Q: What does ωB97M-V/C-PCM//B3LYP-D4 give for Nb-N bond breaking by aqueous HF etchant on surface-oxidized Nb nitride (surface cluster model NbO(OH)2-NHNbO(OH)2) (3 further explicit waters, etchant at 1 mol/L, a path on which the metal first binds the new group) (remark: this method missed its lab check; includes the metal's uptake of water; the metal may hold too few waters; forms with a further bridge, which can be much lower, were left out)?
A: The G(reactant complex) − G(separated reactants) at 25 °C is -25.7 kJ/mol, the intermediate free energy referenced to the free reactants (bond not yet broken, entering group other than water bonded to the metal, 25 °C) is -109.3 kJ/mol, the Gibbs free energy ΔG at 25 °C of the second transition state, in which the Nb–N bond breaks and H is transferred, referenced to infinitely separated reactants is -60.0 kJ/mol and the ΔG of the product complex vs. separated reactants (25 °C) is -110.9 kJ/mol.

Q: What does r2SCAN on r2SCAN+rVV10 geometries give for a surface Ti atom (bonded to 10 Si; 2.1 Å below the surface's top heavy atom; one of 4 alike) of clean C54-TiSi2(001) (remark: the thin slab distorts; the surface is metastable, as it has a lower form)?
A: The Bader atomic charge q(Ti) in the electronic ground state is 1.24 e and the Bader charge on Ti in the core-hole state, including the charge of the hole is 0.82 e.

Q: What does r2SCAN+rVV10 give for the reaction Al* + NbF5(g) → [1 Nb in Al's place, with 2 F adsorbed]* + AlF3(g) at a top Al atom (originally bonded to 3 O) on unmodified α-Al2O3(0001) surface (1.37 nm² cell) (remark: not checked against measurements)?
A: The reaction energy for the conversion step is -1.76 eV.

Task: estimate the ωB97M-V/C-PCM//B3LYP-D4 result for Al–N bond cleavage in Al(OH)2(H2O)-NHAl(OH)2(H2O) (a cluster model of AlN) by HF2⁻ in aqueous solution (3 further explicit waters, etchant at 1 mol/L, a path on which the metal first binds the new group) (remark: this method missed its lab check; includes the metal's uptake of water; the metal may hold too few waters; forms with a further bridge, which can be much lower, were left out).
Answer: G(reactant complex) − G(separated reactants) at 25 °C 0.3 kJ/mol, Gibbs free energy change at 25 °C from the separated reactants to transition state 1 (Al-F bond-forming step) 27.3 kJ/mol, free-energy difference at 25 °C (first intermediate, with the bond intact and a non-water entering group attached to the metal, minus separated reactants) -39.3 kJ/mol, relative free energy of TS2 at 25 °C (Al-F bond formation, separated reactants taken as zero) 9.4 kJ/mol, Gibbs free energy of the second intermediate (bond intact, new non-water ligand on the metal) relative to the separated reactants at 25 °C -71.8 kJ/mol and Gibbs energy ΔG of the Al–N bond-breaking transition state TS3 at 25 °C referenced to infinitely separated reactants -38.6 kJ/mol

Q: What does r2SCAN+rVV10 give for the reaction O-H* + HfCl4 → O-HfCl3* + HCl at a full inhibitor layer of butanethiol (bound by BuSH + OH* → C4H9S* + H2O; 5.2 per nm²), less one molecule per cell, on amorphous InGaZnO4 surface with an OH density of 6.9 nm⁻² (1.16 nm² cell) (remark: not checked against measurements; from a constrained structure, not a true saddle; one patch of a glass that a learned potential made; the slab has a lower form; the true top may be higher)?
A: The transition-state energy referenced to the reactants at infinite separation is -0.37 eV, the reaction barrier from the adsorbed state is 0.61 eV and the ΔE_TS, inhibited minus uninhibited surface, each at its best site is 1.46 eV.

Q: What does ωB97X-D3(BJ) give for gaseous MnS (name: manganese monosulfide)?
A: The Mn Hirshfeld charge is 0.46 e, the S Hirshfeld charge is -0.46 e, the net Hirshfeld spin population at the Mn site is 4.79 and the net Hirshfeld spin population at the S site is 0.21.

Q: What does rev-vdW-DF2//r2SCAN+rVV10 give for SiMe3(NMe2) adsorbed on a free sheet of graphene (coverage 0.77 per nm², intact) (remark: not checked against measurements)?
A: The energy of adsorption, negative when adsorption is favorable is -0.51 eV.

Task: estimate the B2GP-PLYP-D3(BJ)//ωB97X-D3(BJ) result for the gas-phase dissociative electron attachment e⁻ + Ta(NtBu)Cl → TaCl + NtBu⁻ (remark: not checked against measurements; includes a large, rough spin-orbit shift; a ground state's spin is unsure; spin-contaminated).
Answer: E_th (thermochemical, 0 K) 6.05 eV

Q: What does rev-vdW-DF2 give for the band of the symmetric C-H stretch of CH2 bonded to C and N (the lower in wavenumber of 2 such; one mode per cell) at the reacting site after the step O-H* + Hf(NEtMe)4 → O-Hf(NEtMe)3* + HNEtMe on fully passivated Si(100)-2×1 with one OH on each dimer atom along one side of the row and one H on each along the other (1.2 nm² cell) (remark: the product may have lower forms)?
A: The bond length averaged over the stretching bonds is 1.113 Å.

Task: estimate the r2SCAN on HSE06 geometries result for Mo substituting for Hf in monoclinic HfO2 in P2_1/c (charge -1, spin 3/2, about C1 symmetry).
Answer: total net spin on hafnium atoms 0.09 electrons, total net spin on molybdenum atoms 2.40 electrons and total net spin on oxygen atoms 0.52 electrons

Q: What does HSE06 on r2SCAN geometries give for an In atom (with a share of the trapped electrons; neighbours O at 2.09, 2.26, 2.29 and 2.35 Å; nearest metal Ga at 2.75 Å; 3.53 Å from the defect) at interstitial H (charge -1; as a hydroxyl; nearest metals In at 2.6 Å, Ga at 2.8 Å, Ga at 2.8 Å, In at 2.9 Å and Ga at 3.0 Å) in non-crystalline In-Ga oxide of metal composition In:Ga = 3:1 (remark: such values missed their lab check, which had only other elements; a learned potential made the glass; it may ionize in a larger cell; metals trap two of the electrons, and in HSE06 such forms are almost never as stable as charge +1; the sign means little, as η is near 1)?
A: The ¹¹⁵In C_Q is -318 MHz and the η_Q is 0.88.

Q: What does r2SCAN+rVV10 with HSE06 band edges give for Br substituting for Se in cristobalite-like GeSe2 in I-42d (remark: a further charge may be stable; this method missed its lab check)?
A: The highest stable charge state is 1 e and the lowest charge state that is stable is -1 e.

Q: What does CCSD(T)//ωB97X-D3(BJ) give for the gas-phase dissociative ionization e⁻ + AlEt → Al⁺ + C2H5 + 2 e⁻ (remark: not checked against measurements)?
A: The E_th (thermochemical, 0 K) is 8.74 eV.

Q: What does HSE06 on r2SCAN geometries give for an O atom (bonded to 2 In and 1 Zn; 2.82 Å from the defect) at an O vacancy holding two H (charge 0; as two H on metals; the missing O was bonded to 3 In; nearest metals In at 2.0 Å, In at 2.4 Å, In at 2.5 Å, In at 2.6 Å and In at 3.1 Å) in amorphous mixed oxide of indium, gallium and zinc in the atomic proportions 5:1:6 (remark: such values missed their lab check; a learned potential made the glass; includes a lasting rearrangement of the glass)?
A: The electric quadrupole coupling constant C_Q of the O-17 nucleus is 5.49 MHz.

Q: What does ωB97M-V/SMD//B3LYP-D4 give for the intermediate in the aqueous cleavage of the Ga-As bond of Ga(OH)2(H2O)-AsH2 (a cluster model of GaAs) by acid hydrolysis with H3O⁺ (2 further explicit waters, etchant at 1 mol/L, hydrolysis; at this point: with the bond whole and no new group other than water on the metal)?
A: The bond order (Wiberg) of the Ga–As linkage to the departing fragment is 0.71, the intrinsic atomic orbital (IAO) charge on the Ga center is 1.21 e and the IAO atomic charge on the departing As atom is 0.42 e.

Q: What does DFT (r2SCAN) give for ZrO2 in the tetragonal P42/nmc structure with Sc replacing 6.25% of the cations and F replacing 3.12% of the anions (stress-free, one quasi-random Zr30Sc2O62F2 cell) (remark: not checked against measurements)?
A: The minimum pseudocubic lattice parameter is 5.095 Å, the b_pc (a_pc ≤ b_pc ≤ c_pc) is 5.095 Å and the longest pseudocubic lattice constant is 5.226 Å.

Q: What does r2SCAN-D4//ωB97X-D3(BJ) give for the gas-phase dissociative ionization e⁻ + RhCp(CO)(PMe3) → Rh(CO)(PMe3) + Cp⁺ + 2 e⁻ (remark: not checked against measurements)?
A: The E_th (thermochemical, 0 K) is 12.03 eV.

Task: estimate the harmonic transition-state theory on optB88-vdW//rev-vdW-DF2 result for the formation of CH3NCH2* and H* from adsorbed N(CH3)2 on (010)-oriented ScSi with Sc/Si surface termination (Miller indices for c < a < b) (remark: the same calculation in rev-vdW-DF2 missed its lab check on barriers).
Answer: log10(k_f/s⁻¹) at 200 °C 4.0, log10(k_f/s⁻¹) at 300 °C 5.5 and log10(k_f/s⁻¹) at 400 °C 6.6

Q: What does DD-PBE0 on HSE06 geometries give for O on As's site in zinc-blende GaAs in F-43m (charge 0, spin 1/2, about C3v symmetry, nucleus: As with 4 Ga at 2.45 to 2.51 Å, 4.57 Å from the atom with the most spin, mean of 6 alike) (remark: this charge is never the stable one; the isotropic part lacks core polarization)?
A: The Fermi contact hyperfine constant of ⁷⁵As is 4.82 MHz and the axial hyperfine interaction parameter b for ⁷⁵As (where A∥ = a + 2b) is 2.32 MHz.

Q: What does PBE0-D3(BJ)//ωB97X-D3(BJ) give for the gas-phase dissociative ionization e⁻ + Ge(OH)(hfac) → Ge(OH) + hfac⁺ (rearranged) + 2 e⁻ (hfac: hexafluoroacetylacetonato) (remark: not checked against measurements)?
A: The E_th (thermochemical, 0 K) is 14.21 eV.

Task: estimate the transition-state theory on ωB97M-V//r2SCAN+rVV10 result for bis(ethylcyclopentadienyl)ruthenium adsorbed on a full inhibitor layer of CF3COOH (bound by CF3COOH + NH2* → C2O2F3* + NH3; 3.4 per nm²) on a-Si3N4 with 4.3 NH2/nm² and 4.3 NH/nm² (1.16 nm² cell) (remark: not checked against measurements; one patch of a glass that a learned potential made; the slab has a lower form; with estimated vibrations).
Answer: Arrhenius E_des for intact molecular desorption at 250 °C 0.72 eV, log10[k_des,mol (s⁻¹)] at 150 °C 9.7, log10[k_des,mol (s⁻¹)] at 250 °C 11.4 and log10[k_des,mol (s⁻¹)] at 350 °C 12.4

Task: estimate the DFT-PBEsol result for randomly distributed substitutional Al on Ni sites in Ni5Al3 in Cmmm (6.2 per 100 lattice sites, or 10% of the Ni sites).
Answer: mass per unit volume 6.38 g/cm3 and volume dilatation referred to a perfect lattice of as many sites (uncertain by no less than 0.5 percentage points) 3.5 %

Task: estimate the DD-PBE0 on HSE06 geometries result for P on Si's site next to interstitial O in alpha-quartz SiO2 in P3221 (charge 0, spin 1/2, about C2 symmetry, nucleus: Si with 4 O at 1.61 Å, 3.39 Å from the atom with the most spin).
Answer: atomic spin population (Voronoi partitioning) 0.000 electrons

Q: What does hybrid DFT (HSE06) give for Cu at an interstitial site in 2H-MoSe2 (with the pure elements as reservoirs) (remark: a lower state may be missing; not checked against measurements)?
A: The midgap formation energy is 1.10 eV, the favored charge state for the Fermi level at the gap center is 1 e, the formation energy at the VBM for charge state +1 is 0.39 eV and the formation energy at the VBM for charge state 0 is 1.56 eV.